Simulation summary

crystal  symmetry  case  functional  remark  result
AgErTe₂  P4̄2₁m  (001) surface plane, film 9.4 angstroms in thickness  DFT (r2SCAN)  doubtful: the cell isn't fully relaxed  surface energy 0.49 J/m2
anti-Ruddlesden–Popper Bi₂Ca₄O  -  -  hybrid DFT (HSE06)  -  calculated widest gap near the Fermi level 1.446 eV; calculated gap between filled and empty levels 1.446 eV
Pt₂CoFe  I4/mmm  (100) surface plane, film 9.4 angstroms in thickness  DFT (r2SCAN)  -  density of states within about 0.2 eV of the Fermi level 0.629 states/eV per atom; spin polarisation near the Fermi level -41.39 %; largest spin moment on one atom 3.378 μB
Ta₁₀Ge₇  P3̄1m  (101̄0) surface plane, film 13.4 angstroms in thickness  PET-MAD-S 1.6 (machine-learned potential)  -  surface energy 2.05 J/m2